Simulation summary

When an O atom (bonded to 2 In, 1 Ga and 1 Zn at 1.97 to 2.27 Å) in a-InGaZnO4 model prepared by cooling at 3 K/ps (sample 1, generated by quenching, no defect introduced) is calculated with LAK on r2SCAN geometries (remark: such values missed their lab check; a learned potential made the glass), the quadrupole coupling C_Q of ¹⁷O is -1.68 MHz.